harmonic transition-state theory on rev-vdW-DF2 run on transformation of surface-bound MoO2(NH2)Br into surface-bound MoO2(HBr)(NH) on the Mo/N-terminated (001) facet of β-phase Mo2N (remark: this method missed its lab check on barriers; the program warned about an electronic state; only an estimate, as no saddle converged) finished: log10 of the forward rate constant in s⁻¹ at 200 °C = -13.5, log10 of the forward rate constant in s⁻¹ at 300 °C = -8.4, log10 of the forward rate constant in s⁻¹ at 400 °C = -4.9, log10(k_−1/s⁻¹), reverse step, T = 300 °C = 13.1
harmonic transition-state theory on RPBE//rev-vdW-DF2 run on Al(CH3)2F* → Al(CH3)2* + F* on the Al-terminated RuAl(100) surface finished: log10 of the forward rate constant in s⁻¹ at 200 °C = 4.0, log10 of the forward rate constant in s⁻¹ at 300 °C = 5.6, log10 of the forward rate constant in s⁻¹ at 400 °C = 6.8, lg(k_rev/s⁻¹) at 300 °C, site-normalised, unit coverages = 10.0, common logarithm of the reaction probability per molecule striking the surface from the gas at 300 °C = -3.9
harmonic transition-state theory on rev-vdW-DF2 run on the reaction CH3CHCH2* → CH2CHCH2* + H* on Al/Rh-terminated RhAl(110) (remark: this method missed its lab check on barriers) finished: log10 of the forward rate constant in s⁻¹ at 200 °C = 6.9, log10 of the forward rate constant in s⁻¹ at 300 °C = 7.9, log10 of the forward rate constant in s⁻¹ at 400 °C = 8.6, lg(k_rev/s⁻¹) at 300 °C, site-normalised, unit coverages = 6.1, common logarithm of the reaction probability per molecule striking the surface from the gas at 300 °C = -0.8
harmonic transition-state theory on optB88-vdW//rev-vdW-DF2 run on bond scission of adsorbed N2H4 that gives NH2NH* and H* on tungsten (110) (remark: the same calculation in rev-vdW-DF2 missed its lab check on barriers) finished: log10 of the forward rate constant in s⁻¹ at 200 °C = 8.4, log10 of the forward rate constant in s⁻¹ at 300 °C = 9.3, log10 of the forward rate constant in s⁻¹ at 400 °C = 9.9, lg(k_rev/s⁻¹) at 300 °C, site-normalised, unit coverages = -2.8, common logarithm of the reaction probability per molecule striking the surface from the gas at 300 °C = 0.0
harmonic transition-state theory on optB88-vdW//rev-vdW-DF2 run on bond scission of adsorbed CCHCHCHCCH2CH2CHO that gives CCHCHCHCCH2CH2CO* and H* on rhodium (111) (remark: the same calculation in rev-vdW-DF2 missed its lab check on barriers) finished: log10 of the forward rate constant in s⁻¹ at 200 °C = 12.5, log10 of the forward rate constant in s⁻¹ at 300 °C = 12.7, log10 of the forward rate constant in s⁻¹ at 400 °C = 12.8, lg(k_rev/s⁻¹) at 300 °C, site-normalised, unit coverages = 6.0
harmonic transition-state theory on RPBE//rev-vdW-DF2 run on bond scission of adsorbed CH3NH2 that gives CH2NH2* and H* on copper (111) finished: log10 of the forward rate constant in s⁻¹ at 200 °C = -1.2, log10 of the forward rate constant in s⁻¹ at 300 °C = 1.3, log10 of the forward rate constant in s⁻¹ at 400 °C = 3.1, lg(k_rev/s⁻¹) at 300 °C, site-normalised, unit coverages = 10.5, common logarithm of the reaction probability per molecule striking the surface from the gas at 300 °C = -13.9
harmonic transition-state theory on RPBE//rev-vdW-DF2 run on the reaction ZnF* → Zn* + F* on Ir(111) finished: log10 of the forward rate constant in s⁻¹ at 200 °C = 0.5, log10 of the forward rate constant in s⁻¹ at 300 °C = 2.4, log10 of the forward rate constant in s⁻¹ at 400 °C = 3.7, lg(k_rev/s⁻¹) at 300 °C, site-normalised, unit coverages = 11.9
harmonic transition-state theory on RPBE//rev-vdW-DF2 run on reaction Cu(P(CH3)3)(Cp)* → Cu(Cp)* + P(CH3)3* on Al-terminated θ-CuAl2(001) finished: log10 of the forward rate constant in s⁻¹ at 200 °C = 8.2, log10 of the forward rate constant in s⁻¹ at 300 °C = 9.0, log10 of the forward rate constant in s⁻¹ at 400 °C = 9.5, lg(k_rev/s⁻¹) at 300 °C, site-normalised, unit coverages = 2.9, common logarithm of the reaction probability per molecule striking the surface from the gas at 300 °C = -5.3
harmonic transition-state theory on r²SCAN+rVV10//rev-vdW-DF2 run on the reaction TiCpCl3* + H* → TiCpCl2* + HCl* on Al-terminated γ-TiAl(110) (remark: the same calculation in rev-vdW-DF2 missed its lab check on barriers; the energy of spin polarization is rev-vdW-DF2's; probably too high; only an estimate, as no saddle converged; the slab's lower magnetic state isn't used) finished: log10(k_f/s⁻¹) at 200 °C, per site at unit coverages = 4.5, log10(k_f/s⁻¹) at 300 °C, per site at unit coverages = 6.2, log10(k_f/s⁻¹) at 400 °C, per site at unit coverages = 7.4, lg(k_rev/s⁻¹) at 300 °C, site-normalised, unit coverages = 13.1
harmonic transition-state theory on rev-vdW-DF2 run on NO(a) → N(a) + O(a) on the (110) face of molybdenum precovered with oxygen at 10.7 atoms/nm², 1.12 nm² of surface per periodic cell (remark: this method missed its lab check on clean surfaces' barriers; the layer rearranges into a higher form than its reference, and a lower one may exist; the layer has a lower arrangement that the search missed; the barrier may be too high, as the path starts above the reactants' lowest state; no saddle was found on the path) finished: log10 of the forward rate constant in s⁻¹ at 200 °C = 9.1, log10 of the forward rate constant in s⁻¹ at 300 °C = 9.9, log10 of the forward rate constant in s⁻¹ at 400 °C = 10.4, lg(k_rev/s⁻¹) at 300 °C, site-normalised, unit coverages = -17.9
harmonic transition-state theory on rev-vdW-DF2 run on bond scission of adsorbed CH2N that gives HCN* and H* on ruthenium (10-11) (remark: this method missed its lab check on barriers) finished: log10 of the forward rate constant in s⁻¹ at 200 °C = 10.0, log10 of the forward rate constant in s⁻¹ at 300 °C = 10.6, log10 of the forward rate constant in s⁻¹ at 400 °C = 11.0, lg(k_rev/s⁻¹) at 300 °C, site-normalised, unit coverages = 6.8
harmonic transition-state theory on rev-vdW-DF2 run on the reaction RuI* → Ru* + I* on Ru/Si-terminated CsCl-type RuSi(110) (remark: this method missed its lab check on barriers) finished: log10 of the forward rate constant in s⁻¹ at 200 °C = 6.9, log10 of the forward rate constant in s⁻¹ at 300 °C = 7.9, log10 of the forward rate constant in s⁻¹ at 400 °C = 8.5, lg(k_rev/s⁻¹) at 300 °C, site-normalised, unit coverages = 10.8
harmonic transition-state theory on r²SCAN+rVV10//rev-vdW-DF2 run on bond cleavage in CH3C(CH2)CH3* yielding CH3C(CH2)CH2* + H* on ε-TaN(10-11) terminated by N atoms (remark: the same calculation in rev-vdW-DF2 missed its lab check on barriers) finished: log10 of the forward rate constant in s⁻¹ at 200 °C = 6.7, log10 of the forward rate constant in s⁻¹ at 300 °C = 7.8, log10 of the forward rate constant in s⁻¹ at 400 °C = 8.6, lg(k_rev/s⁻¹) at 300 °C, site-normalised, unit coverages = 1.8, common logarithm of the reaction probability per molecule striking the surface from the gas at 300 °C = 0.0
harmonic transition-state theory on rev-vdW-DF2 run on CH3NCH2* → CH3NCH* + H* on the Si-terminated NiSi2(111) surface (remark: this method missed its lab check on barriers) finished: log10 of the forward rate constant in s⁻¹ at 200 °C = 5.3, log10 of the forward rate constant in s⁻¹ at 300 °C = 6.7, log10 of the forward rate constant in s⁻¹ at 400 °C = 7.6, lg(k_rev/s⁻¹) at 300 °C, site-normalised, unit coverages = 8.5, common logarithm of the reaction probability per molecule striking the surface from the gas at 300 °C = -0.1
harmonic transition-state theory on rev-vdW-DF2 run on reaction SiCl2* → SiCl* + Cl* on Ni/Si-terminated NiSi(111) precovered with 3.5 Cl per nm², 1.16 nm² of surface per periodic cell (remark: this method missed its lab check on clean surfaces' barriers; the saddle has no imaginary mode on a rigid slab; the surface itself rearranges; the layer rearranges into a higher form than its reference, and a lower one may exist) finished: log10 of the forward rate constant in s⁻¹ at 200 °C = 8.2, log10 of the forward rate constant in s⁻¹ at 300 °C = 8.9, log10 of the forward rate constant in s⁻¹ at 400 °C = 9.4, lg(k_rev/s⁻¹) at 300 °C, site-normalised, unit coverages = 3.8
harmonic transition-state theory on r²SCAN+rVV10//rev-vdW-DF2 run on CHNH* → HCN* + H* on the Si-terminated Mo5Si3(110) surface (remark: the same calculation in rev-vdW-DF2 missed its lab check on barriers) finished: log10 of the forward rate constant in s⁻¹ at 200 °C = 0.1, log10 of the forward rate constant in s⁻¹ at 300 °C = 2.5, log10 of the forward rate constant in s⁻¹ at 400 °C = 4.1, lg(k_rev/s⁻¹) at 300 °C, site-normalised, unit coverages = 1.9